Crystal & measured & Theory & Remark & Result \\
\hline
face-centered cubic Au (111) on a zinc-blende BN (110) substrate & Au on BN: Schottky barrier for holes 3.1 eV (300 K, chemically prepared surface, C-V) & r²SCAN+rVV10 with HSE06 band edges & this method failed a lab check: a barrier's change between two metals on one substrate & n-type Schottky barrier height 2.21 eV; p-type Schottky barrier height 3.58 eV \\
Pm-3m HfRu(110) on P63/mmc WSe2(0001) & - & r²SCAN+rVV10 & this method failed a lab check: work of separation & work of interfacial separation 1.16 J/m^2 \\